Simulation summary

MgZnSi in F-43m / DFT-r2SCAN / Re ε_r at 633 nm wavelength: 39 / Im(ε) at 633 nm: 19
tetragonal CaCs2O7Ta2 in I4/mmm / r²SCAN shifted to the HSE06 gap / RI at 589 nm (polarization ⊥ c): 2.00 / c-axis refractive index at 589 nm: 2.04
rhombohedral BaO24P6Sn4 in R-3 / DFT-r2SCAN / bulk modulus: 64.4 GPa
tetragonal Ba4Np3S10 in I4/mmm / r²SCAN+rVV10 shifted to the HSE06 gap / n(0): 2.42 / ε_inf: 5.85 / index of refraction n for 589 nm light: 2.64 / birefringence Δn at long wavelengths: 0.025 / birefringence value (Δn) at λ = 589 nm: 0.023 / absorption threshold for vertical transitions at α = 1 μm⁻¹: 2.56 eV